According to HSE06, TbAs3Te6 in P21/m, No. 11 (remark: 4f levels left out) has a computed bandgap energy of 0.5 eV. According to r²SCAN, MoGaSi in Cmcm, No. 63 has a theoretical density of 7.46 g cm⁻³, a cohesive energy (E_coh) of 4.57 eV atom⁻¹ and a DOS(E_F) of 0.197 per eV per atom. At the r²SCAN+D4 level, GeAs4Te7 in P-3m1 shows a shear modulus of 25 GPa and a Young's modulus of 60 GPa. According to r²SCAN, the (113) surface of CaPd4P3 in P4/mmm has a surface formation energy of 0.9 J/m2. At the r²SCAN+U level, ZnNi2O4 in I41/a shows a net spin moment of 0.3 μ_B/atom. According to HSE06+D3, In4Sb3P in Pmm2, No. 25 has a cell volume per atom of 31 A^3/atom. According to r²SCAN, Ca8In3 in P-1, No. 2 has a heat of formation of -0.4 eV atom⁻¹. According to vdW-DF3-opt2, Ge3TeSe2 in P3m1, No. 156 has a heat of formation of -0.2 eV atom⁻¹.